Simulation summary

PET-OMat-S (machine-learned potential) predicts that S substituting for N (SN) (site 4 of 4) in monoclinic Sc5YN6 (No. 10) (1 out of 12) has a substitution energy of 0.70 eV.